DFT results

rev-vdW-DF2 gives Co(CH2CCH2)(CO)2 adsorbed on Co(0001) (remark: some starts fell apart, so it may be short-lived) a shortest bond from adsorbate Co to surface Co of 2.35 Å, a shortest interfacial C–Co bond, adsorbate C to surface Co of 1.87 Å, a length of the longest Co-C bond within the adsorbed species of 2.30 Å, a longest C-C bond length in the adsorbate of 1.46 Å, a r(Co–O) within the adsorbate of 1.97 Å and a length of the longest C-O bond within the adsorbed species of 1.26 Å.